Calculated properties

Formula	Space group	System	Theory	Remark	Result	observed
Fr2PtH4	I4/mmm, no. 139	-	PET-MAD-S 1.6 (machine-learned potential)	-	mean atomic volume 27 Å³ per atom	-
Ca2AgGe2	C2/m, no. 12	constrained to the Ca2CuGe2 lattice	BEEF-vdW	-	calculated energy gap 0.0 eV	-
URuGa5	P4/mmm, no. 123	applied [110]–[001] shear of +2.4%	GGA-PBEsol	not the ground state	N(E) within ~0.2 eV of EF 0.836 states/eV per atom; near-EF spin polarization 6.55 %; maximum spin magnetic moment on a single atom 1.303 μ_B; ΔE vs. the undeformed cell 2.939 meV atom⁻¹; shear stress σs 2.231 GPa	-
Sr4Al5Zn	Amm2	-	r2SCAN meta-GGA	-	E_f -0.2 eV/atom	-
CuIn3Sb2S2	P-4m2	-	PET-OMAD-S (machine-learned potential)	-	min. optical phonon freq. at Γ (imag. as negative) 29.16 cm^-1	-
MnPd2Co3	C2/m, no. 12	-	HISS	-	magnetization M 1.8 μB/atom	-
Pb3Nb2TiO9	P-3m1, no. 164	-	HISS	-	mean atomic volume 13 Å³ per atom	-
Cs3RhF6	C2/m, no. 12	-	DD-RSH-CAM	-	calculated energy gap 9.0 eV	-
C5H10N2O5	C2/c, no. 15	at 1.5 gigapascals	vdW-DF2	doubtful	me* 5.80 mₑ	-
MgZn3Cd6S2Te8	P1, no. 1	-	PBE0	-	calculated energy gap 2.2 eV	-
15R-carborundum	-	[1-100] axis strained uniaxially by +0.8%	r2SCAN meta-GGA	-	me* 0.35 mₑ	unstrained SiC (15R, R3m): electron mass 1 m_e
Y3C2	R-3m, no. 166	at 1.5 gigapascals	r2SCAN meta-GGA	-	(V − V0)/V0 -2.611 %	-